PBEsol run on Ru4CuGa5 (P4/mmm) finished: c33 = 301.4 GPa, c44 = 94.85 GPa, Voigt-Reuss-Hill Poisson ratio ν_VRH = 0.316, longitudinal sound velocity v_l (polycrystalline) = 5.551 km s⁻¹, transverse sound velocity v_t of the polycrystalline aggregate = 2.882 km s⁻¹, θ_D from elastic constants = 405.3 K
PBEsol run on TaNb2WCo8 (P3m1) finished: c33 = 478.1 GPa, c44 = 80.99 GPa, Voigt-Reuss-Hill Poisson ratio ν_VRH = 0.317, longitudinal sound velocity v_l (polycrystalline) = 6.068 km s⁻¹, transverse sound velocity v_t of the polycrystalline aggregate = 3.139 km s⁻¹, θ_D from elastic constants = 456.2 K
optPBE-vdW run on CSe2 (P42/mnm) finished: c33 = 6.65 GPa, c44 = 2.43 GPa, Voigt-Reuss-Hill Poisson ratio ν_VRH = 0.360
r2SCAN run on Ga5C3N (P63mc), on the lattice of Al5C3N finished: c33 = 436.3 GPa, c44 = 102.9 GPa, Voigt-Reuss-Hill Poisson ratio ν_VRH = 0.275, longitudinal sound velocity v_l (polycrystalline) = 7.629 km s⁻¹, transverse sound velocity v_t of the polycrystalline aggregate = 4.250 km s⁻¹, θ_D from elastic constants = 628.6 K